crystal  symmetry  case  functional  computed minimum vertical band gap [eV]
SnSSe  C2/m  sheet, 2 layers  PBE+D3(BJ)  0.854